Calculations on gaseous Ge(dmamp) (name: (1-dimethylamino-2-methyl-2-propoxo)germanium) with r2SCAN-D4//ωB97X-D3(BJ) (remark: not checked against measurements) yield a vertical ionization energy of 5.47 eV, an adiabatic ionization energy of 5.24 eV, an adiabatic electron affinity (the anion is rearranged) of 0.26 eV and an anion vertical detachment energy (the anion is rearranged) of 1.04 eV.

With PBE0-D3(BJ), we obtain for the gas-phase reaction [BMe2(NH2)]2 → 2 BMe2(NH2) (remark: not checked against measurements) a dissociation enthalpy at 298 K of 53.8 kJ/mol and a reaction entropy at 298 K and 1 bar of 218 J/(mol K).

With transition-state theory on r2SCAN+rVV10, we obtain for tricarbonyl(2,3-dimethylbutadiene)ruthenium adsorbed on a full inhibitor layer of butylphosphonic acid (bound by BuPO3H2 → PC4H10O3* + ½ H2; 5.4 per nm²) on clean (111) facet of Cu (1.48 nm² cell, gas at 10 Pa) (remark: not checked against measurements; with estimated vibrations) a log10 of the equilibrium fractional coverage by the intact molecule, ignoring reactions (250 °C) of -11.3.

With r2SCAN+rVV10, we obtain for a surface Ru atom (bonded to 9 Ru, and to Cl of the adsorbate; 1.2 Å below the adsorbate-free surface's top heavy atom; one of 2 alike) beside reacted SiH2Cl2 (split into ClHSi (on O and Ru), H (on Ru) and Cl (on Ru)) on (2×2)-O/Ru(0001) (0.25 ML, hcp hollow) (coverage 0.99 per nm²) (remark: other products may be lower) a shortest bond length Ru-Ru of 2.58 Å, a longest bond length Ru-Ru of 2.74 Å and a bond length Ru-Cl (to the adsorbate) of 2.57 Å.

With r2SCAN+rVV10, we obtain for the reaction Ti-O + NH3 → Ti-NH2 + H-O of one molecule with one Ti-O bond in a-TiO2 (at one 1.78 Å bond picked for a low transition state, with the attacked Ti bonded to 5 O, and the leaving O to 2 Ti at an angle of 131° to the bond) (remark: barely checked against measurements; a learned potential made the glass; other bonds change too; probably about 0.2 eV too low, to judge by coupled cluster on molecules; the search is unsure in glasses with a metal; the attacked bond doesn't fully break) a transition-state energy (relative to the free gas and the empty glass) of 0.48 eV and an activation barrier (from the molecule's lowest state beside the bond) of 1.07 eV.

Calculations on Y-doped polar orthorhombic ZrO2 (Pca2₁) with Y on 6.25% of cation sites and charge-compensating vacancies on 1.56% of O sites ((001) film at -1% biaxial strain, one quasi-random Zr30Y2O63 cell, lowest unconstrained path found for polarization reversal in 32 formula units) with r²SCAN (remark: not checked against measurements) yield a switching barrier of 27.3 meV per formula unit.

Calculations on La- and W-codoped o-Hf0.5Zr0.5O2 (Pca2₁), La at 12.5% and W at 6.25% of the cation sublattice (stress-free, one quasi-random Hf13Zr13La4W2O64 cell, single domain, axis 1 the long one and 3 along the polarization as counted from fluorite) with r2SCAN+rVV10 yield a clamped-ion piezoelectric constant e33 of 0.58 C/m², an internal-strain part of the piezoelectric constant e33 of -2.54 C/m² and a clamped-ion elastic constant C33 of 418 GPa.

Calculations on Mo(CO)6 adsorbed on a full inhibitor layer of benzenethiol (bound by PhSH + NH2* → C6H5S* + NH3; 3.4 per nm²) on amorphous Si3N4, surface groups: 4.3 NH2/nm² + 4.3 NH/nm² (1.16 nm² cell) with transition-state theory on r2SCAN+rVV10 (remark: not checked against measurements; one patch of a glass that a learned potential made; the slab has a lower form; with estimated vibrations) yield a Arrhenius activation energy of molecular desorption (250 °C) of 0.36 eV, a log10 of the prefactor of molecular desorption in s⁻¹ (250 °C) of 16.4, a log10 of the rate constant of molecular desorption in s⁻¹ (150 °C) of 12.1 and a log10 of the rate constant of molecular desorption in s⁻¹ (250 °C) of 13.0.

Calculations on a Rh-for-La substitution in A-La2O3 with HSE (remark: a charge may not be stable; the carriers may be the host's own; a further charge may be stable) yield a highest stable charge of 6 e.

Calculations on Ta on Hf's site in monoclinic HfO2 [P21/c] (charge 0, spin 1/2, about C1 symmetry, nucleus: Hf with 7 O at 2.04 to 2.24 Å, 3.42 Å from the atom with the most spin) with HSE yield a net spin on the atom (in its Voronoi cell) of 0.008 electrons, a net s spin on the atom (in its PAW sphere) of 0.001 electrons and a net d spin on the atom (in its PAW sphere) of 0.007 electrons.

Calculations on a vacancy of O in cubic Y2O3 [Ia-3] (charge +1, spin 1/2, about C1 symmetry, nucleus: O with 4 Y at 2.21 to 2.37 Å, 2.21 Å from the atom with the most spin) with HSE yield a net p spin on the atom (in its PAW sphere) of 0.014 electrons.

Calculations on an O atom (bonded to 3 Ga at 1.84 to 1.95 Å) in amorphous mixed oxide of indium, gallium and zinc in the atomic proportions 2:3:1 (defect-free, quenched sample 2) with r²SCAN (remark: such values missed their lab check; a learned potential made the glass) yield a quadrupole coupling C_Q of ¹⁷O of 6.08 MHz and a field-gradient asymmetry η of 0.43.

With r²SCAN, we obtain for interstitial H in rhombohedral LaAlO3 [R-3c, #167] (in its lowest form at each charge) (remark: rough, as the host's stress is far from linear; not checked against measurements) a relaxation volume (charge +1, Fermi level at the valence band top) of 4.1 Å³, a relaxation volume (charge +1, Fermi level at the conduction band bottom) of 3.2 Å³, a slope of the formation energy with tensile biaxial strain in the (001) plane (charge +1, Fermi level at the valence band top) of -90 meV/%, a slope of the formation energy with tensile strain under uniaxial stress along [100] (charge +1, Fermi level at the valence band top, minimum over orientations) of -53 meV/% and a slope of the formation energy with tensile strain under uniaxial stress along [100] (charge +1, Fermi level at the valence band top, maximum over orientations) of 45 meV/%.

Calculations on the gas-phase dissociation MnMe(CO)4 → MnMe(CO)3 + CO with B2GP-PLYP-D3(BJ)//ωB97X-D3(BJ) (remark: not checked against measurements; a ground state's spin is unsure) yield a bond dissociation energy at 0 K of 1.73 eV.

Calculations on the Σ37 (610)[001] symmetric tilt grain boundary in diamond-cubic Si with HSE (remark: not checked against measurements) yield a grain boundary energy of 0.737 J/m².

With PBE0-D3(BJ), we obtain for the gas-phase reaction Bi(NCO)3 → Bi(NCO)2 + NCO a Bi-N distance to the leaving ligand in the reactant of 2.124 Å, a total Wiberg-Mayer bond order to the leaving ligand of 0.72, a relaxed force constant of the bond that breaks of 216 N/m, a Bader charge on the leaving ligand in the reactant of -0.59 e and an electronic dissociation energy to unrelaxed fragments of 321 kJ/mol.

With r2SCAN on HSE06 geometries, we obtain for interstitial O in β-Ga2O3 [C2/m] (charge -1, spin 1/2, about Ci symmetry, nucleus: O with 3 Ga at 1.81 to 1.95 Å, 4.59 Å from the atom with the most spin, mean of 2 alike) (remark: this charge is never the stable one) a quadrupole coupling eQVzz/h of ¹⁷O of 6.34 MHz and a net spin on the atom (in its Voronoi cell) of 0.012 electrons.

With r²SCAN, we obtain for interstitial Ca in a-C:H (36 at.% H) (charge +2, mean over cells' lowest sites) (remark: this method missed its lab check; the glass is a bond-switching model) a distance from Ca to its nearest atom of 2.14 Å.

With r2SCAN-D4//ωB97X-D3(BJ), we obtain for the gas-phase electron-impact dissociative ionization MoF2Cl + e⁻ → F⁺ + MoFCl + 2e⁻ (remark: not checked against measurements) a thermochemical threshold energy at 0 K of 22.91 eV.

Calculations on the Rh(211) surface step *Rh(acac)2 → *Rh(CH3C(O)CHC(CH2)O)(acac) + *H (acac: acetylacetonate) with r2SCAN+rVV10//rev-vdW-DF2 (remark: this method puts whole depositions too far uphill; the slab's lower magnetic state isn't used) yield a reaction energy (each species adsorbed separately) of -0.52 eV.

Calculations on the etch step (*Ge)2(*GeH)GeH + MeOH(g) → (*Ge)2(*GeH)Ge(OCH3) + H2(g) (MeOH replacing H) on (2×1) Ge(100) with one hydrogen atom chemisorbed on each atom of the surface dimers (1.28 nm² cell) with r2SCAN+rVV10 yield a length of the new Ge-O bond in the product of 1.80 Å.

With rev-vdW-DF2, we obtain for CO* on Al/Rh-terminated RhAl(110) (remark: this method missed its lab check) an adsorption energy (negative if bound) of -1.88 eV and a formation energy (against CH4(g), H2O(g) and H2(g)) of 0.87 eV.

With RPBE//rev-vdW-DF2, we obtain for the dissociation of MoO2I* into MoOI* and O* on Si-terminated hexagonal MoSi2(10-11) (remark: this method puts whole depositions too far uphill) a reaction energy (each species adsorbed separately) of -0.03 eV.

With HSE, we obtain for an Ag-for-Ga substitution in InGaZnO4 [P2/m, #10] (with its cations ordered, in its lowest form at each charge) (remark: not checked against measurements) a relaxation volume (charge -1, Fermi level at the valence band top) of 8.8 Å³ and a relaxation volume (charge -1, Fermi level at the conduction band bottom) of 5.1 Å³.

With r²SCAN, we obtain for an O atom (bonded to 2 Ga and 2 Zn at 1.83 to 2.43 Å) in amorphous mixed oxide of indium, gallium and zinc in the atomic proportions 1:3:6 (defect-free, quenched sample 4) (remark: such values missed their lab check; a learned potential made the glass) a quadrupole coupling C_Q of ¹⁷O of 3.72 MHz and a field-gradient asymmetry η of 0.73.

With r2SCAN-D4//ωB97X-D3(BJ), we obtain for TaCl2⁺ formation from gas-phase TaCl3 (e⁻ + TaCl3 → TaCl2⁺ + Cl + 2e⁻) (remark: not checked against measurements; a ground state's spin is unsure) a thermochemical threshold energy at 0 K of 12.61 eV.

Calculations on the reaction O-H* + GeH4 → O-GeH3* + H2 on OH-terminated amorphous Al2O3 (7.2 OH nm⁻²) (1.11 nm² cell) with r2SCAN+rVV10 (remark: one patch of a glass that a learned potential made; other bonds change too; the slab has a lower form) yield a length of the new Ge-O bond in the product of 1.79 Å.

With detailed balance with unit sticking on r2SCAN+rVV10//rev-vdW-DF2, we obtain for the cyclo[CH2CH2CH2CH2CH2CH2CHCH] surface species on iridium (211) (remark: the same calculation in rev-vdW-DF2 missed its lab check on binding energies) a log10 of the desorption rate constant in s⁻¹ (200 °C) of -11.6, a log10 of the desorption rate constant in s⁻¹ (300 °C) of -6.4 and a log10 of the desorption rate constant in s⁻¹ (400 °C) of -2.8.

Calculations on the Si-N bond-breaking reaction in wet etching of silicon nitride (modeled as a Si(OH)3-N(SiH3)2 cluster) by aqueous HF2⁻ with NH4⁺ (3 further explicit waters, etchant at 1 mol/L, its parts already together, associative path) with ωB97M-V/C-PCM//B3LYP-D4 (remark: this method missed its lab check) yield a Gibbs energy of the product complex relative to the separated reactants (25 °C) of -15.1 kJ/mol.

With CCSD(T)//ωB97X-D3(BJ), we obtain for the electron-attachment-induced cleavage of vapor-phase TiH2F into neutral TiH2 and the atomic fluorine anion (remark: not checked against measurements) a thermochemical threshold energy at 0 K of 3.15 eV.

Calculations on rutile-type TiO2 with 2 substitutional Lu on the Ti sublattice and 1 vacancy on the O sublattice per 12-formula-unit cell (lowest arrangement found, stress-free, space group Pm, the ideal rutile cell's axes a ≤ b) with GGA-PBEsol (remark: not checked against measurements; the rutile cell can't hold a distortion that may lower it; undoped rutile TiO2 comes out much too soft; includes local shifts around the defects) yield a mean polar displacement of Ti along a of 0.042 Å, a mean polar displacement of Ti along b of 0.042 Å and a mean polar displacement of Ti along c of 0.021 Å.

With harmonic transition-state theory on RPBE//rev-vdW-DF2, we obtain for breakdown of MoO(C2H5)Cl3 already adsorbed on molybdenum (110) into MoOCl3* and C2H5* (remark: only an estimate, as no saddle converged) a log10 of the forward rate constant in s⁻¹ (200 °C) of 5.8, a log10 of the forward rate constant in s⁻¹ (300 °C) of 7.0, a log10 of the forward rate constant in s⁻¹ (400 °C) of 7.8 and a log10 of the backward rate constant in s⁻¹ (300 °C, per site at unit coverages) of -0.3.